r²SCAN gives orthorhombic Ni3In6Pb(011) surface (space group No. 59) (NM calculation) a γ_surf of 0.67 J m-2.
r2SCAN+rVV10 gives orthorhombic CaB2C6(010) surface (space group No. 42) a workfunction of 2.55 eV.